DFT results

crystal; symmetry; functional; remark; mean electron effective mass [m_e]
HgPb2ZnS4; P-42m, no. 111; HLE16; -; 0.43
Zn2ZrO4; Imma; PBEsol; -; 0.33
LiSrP; P4/nmm; PBEsol; -; 0.20
NbVO5; P21/m; r2SCAN+D3(BJ)-ATM; doubtful; 1.20
AuMgCsSe2; Cmme, no. 67; TASK; -; 0.46
Sn3Mg4GeN8; P1, no. 1; PBEsol; -; 0.17
Y2C3N6; C2/m; LDA; -; 0.76
CdZnSr4P2As2; Pm, no. 6; r2SCAN; -; 0.15